{"formula": "triclinic F8 Sn2 Zr1", "sg": "P-1", "xc": "r²SCAN+rVV10", "net magnetic moment μ [μ_B/atom]": 0.0}